Q: What does r2SCAN with HSE06 band edges give for the Ru_Ti defect in tetragonal TiPbO3 (remark: a charge may not be stable)?
A: The highest stable charge is 2 e.

Q: What does DD-RSH-CAM give for the Co_In defect in cubic InAs (F-43m) (remark: a further charge may be stable; this method missed its lab check)?
A: The highest stable charge is 0.00 e and the lowest stable charge is -1 e.

Q: What does r2SCAN with HSE06 band edges give for the K_Al defect in wurtzite AlN (P63mc) (remark: a further charge may be stable)?
A: The highest stable charge is 0.00 e and the lowest stable charge is -2 e.

Q: What does r2SCAN with HSE06 band edges give for the As_Al defect in yttrium aluminum garnet (Al5Y3O12) (on the 16a site with 6 O neighbours at a mean 1.92 Å) (remark: a further charge may be stable)?
A: The highest stable charge is 2 e and the lowest stable charge is 0.00 e.

Q: What does HSE06 give for the Gd_Cu defect in cuprite (Cu2O) (remark: a further charge may be stable)?
A: The highest stable charge is 2 e and the lowest stable charge is 0.00 e.

Q: What does r2SCAN+rVV10 with HSE06 band edges give for the W_i defect in cubic AlSb (F-43m) (remark: a lower state may be missing; a charge may not be stable)?
A: The highest stable charge is 2 e and the lowest stable charge is -1 e.

Task: estimate the DD-RSH-CAM result for the Mg_i defect in wurtzite CdSe (remark: a further charge may be stable; a lower state may be missing; this method missed its lab check).
Answer: highest stable charge 2 e and lowest stable charge 0.00 e

Task: estimate the DD-RSH-CAM result for H on S's site in 2H-WS2 (P63/mmc) (remark: this method missed its lab check).
Answer: highest stable charge 1 e and lowest stable charge -1 e

Task: estimate the DD-RSH-CAM result for the Sn_Y defect in orthorhombic YF3 (remark: this method missed its lab check).
Answer: highest stable charge 1 e

Task: estimate the DD-RSH-CAM result for the Te_Sb defect in zinc-blende InSb (F-43m) (remark: this method missed its lab check).
Answer: highest stable charge 1 e and lowest stable charge 0.00 e

Task: estimate the HSE06 result for the Ru_i defect in cubic GaAs (remark: a lower state may be missing; a charge may not be stable; this method missed its lab check).
Answer: highest stable charge 2 e

Q: What does DD-RSH-CAM give for a vanadium substitutional on Al in zinc-blende AlAs (F-43m) (remark: this method missed its lab check)?
A: The highest stable charge is 0.00 e and the lowest stable charge is -1 e.